First-principles data

The (111) facet of β-MgPd₃ was studied in RPBE, where its adsorption energy of atomic oxygen at the GGA-RPBE level equals 1.01 eV, its adsorption energy of atomic carbon at the GGA-RPBE level equals 2.10 eV and its RPBE adsorption energy difference E_ads(C) − E_ads(O) equals 1.095 eV.
As2SeS2 (R-3m) was studied in optB86b-vdW, where its energy per unit area required to peel a layer from the bulk equals 22.5 meV/Å^2, its monolayer ionization potential equals 5.951 eV, its isolated-layer net areal moment density m/A equals 0 μB per nm², its theoretical minimum vertical gap of the isolated monolayer minus its band gap equals 0.34 eV and its theoretical Eg(monolayer) − Eg(bulk) equals 0.26 eV.
Within r2SCAN meta-GGA, Al2C (P63/mmc) is found to have a volume of 13.1 Å3/atom.
Within r2SCAN meta-GGA, interstitial F in NbIrGe (Pnma) is found to have a binding energy of a single interstitial F atom of 0.11 eV, a ΔV_rel(F_i) of 10.2 Å3 and a total magnetic moment of the cell with one extra F atom relative to the pristine cell of 0.00 μB.
The (10-1) surface of FeTi2O5 (C2/c) (on: cation) was studied in r2SCAN+U (remark: with the NH3 split), where its NH₃ adsorption energy at a metal or metalloid cation site equals -1.73 eV.
RbYI₄ (C2/c, #15) was studied in r2SCAN+rVV10, where its net magnetic moment μ equals 0.00 μB/atom.
Tm₃S₄ (Cmmm, #65) was studied in r2SCAN meta-GGA, where its enthalpy of formation equals -2.37 eV/atom.
TbAgSe₂ (I4₁md, #109) was studied in r2SCAN, averaged at 300 K, over all directions, where its avg. mh* equals 0.48 m_e.